Formula; Space group; Case; Functional; Remark; Result
sphalerite-type cadmium telluride; -; F_Te, charge -1, atom: Cd with 1 Cd at 2.78 Å, 3 Te at 2.98 to 3.19 Å and 1 F at 3.16 Å, 2.1 Å from the defect; HSE06 ΔSCF on r2SCAN geometries; such values missed their lab check, which had only other elements; Cd 3d core-electron binding energy shift (ΔCEBE) relative to the pristine lattice -0.65 eV
zinc-blende indium(III) phosphide; F-43m; Si_In-Cd_In, charge 0, atom: Cd with 4 P at 2.54 to 2.61 Å, part of the defect; HSE06 ΔSCF on r2SCAN geometries; "such values missed their lab check, which had only other elements; one k-point can split like atoms by about 0.3 eV"; ΔE_B(Cd 3d) relative to Cd_In (q = -1) 0.33 eV